Simulation summary

| Compound | Symmetry | Case | Method | γ_surf [J/m²] |
|---|---|---|---|---|
| Sc6Tl2O | Fm-3m | (110) surface | r²SCAN | 1.29 |